Crystal	Symmetry	Functional	Remark	Energy of formation [eV/atom]
BaPbHgO₂Br₂	Cm	MS-PBEl	doubtful: it includes the strain energy of another functional's geometry	-1.42
Y₄Sc₃GaC₄O₄	Pm	SevenNet-0 (machine-learned potential)	-	-1.72
Sr₄PbO₆	R3̄c	MS2	-	-2.45
ordered K₀.₅Na₀.₅Sr₀.₅Ca₀.₅Br₃	R3	PBEsol+D3	-	-2.29
Zr2RuZn	P4/mmm	r²SCAN+D3(BJ)-ATM	-	-0.49
RuRh₈	I4/mmm	GGA-PBEsol	-	0.00
BaLaNi₂As₂	P3̄m1	MACE-MPA-0 (machine-learned potential)	-	-0.91
Al₉Ni₄Pt₂	R3	MACE-MPA-0 (machine-learned potential)	-	-0.72